First-principles data

With optB88-vdW//rev-vdW-DF2, we obtain for the reaction AlH₃(N(CH₃)₃)* → AlH₃* + N(CH₃)₃* on Rh(111) carrying 9.9 preadsorbed F per nm² (slab cell with a surface area of 1.01 nm²) (remark: the same calculation in rev-vdW-DF2 missed its lab check on clean surfaces' barriers; the clean surface was searched harder than the layer) an ETS(covered) − ETS(clean), both relative to the gas phase of 1.16 eV.
Calculations on the reaction CH3OH* → CH3* + OH* on Ru(0001) precovered with 1.3 dmbd per nm² (1.59 nm² cell, dmbd: 2,3-dimethylbutadiene) with rev-vdW-DF2 (remark: this method missed its lab check on clean surfaces' barriers; only an estimate, as no saddle converged; the clean surface's cell may differ in width) yield an ETS(covered) − ETS(clean), both relative to the gas phase of -0.34 eV.